Simulation summary

Ba4Bi3SbO12 (C2/m, No. 12); r²SCAN+SOC (remark: The undoped crystal's own electrons and holes change the coefficient by 10 μV/K or more up to 10¹⁸ per cm³ at 900 K, and the second set's often at heavier doping and lower temperature too. Those values hang on the gap, and on giving electrons and holes the same relaxation time. r2SCAN usually makes a gap too narrow. HSE06 gives these bands a gap of 1.33 eV); undoped conductivity over relaxation time (600 K) 0.0017 ×10¹⁸ per Ω m s; undoped conductivity over relaxation time (900 K) 0.056 ×10¹⁸ per Ω m s
YAg2SbS4 (P2/m, No. 10); HSE06+SOC; undoped Seebeck coefficient (600 K) 40 μV/K; undoped Seebeck coefficient (900 K) 20 μV/K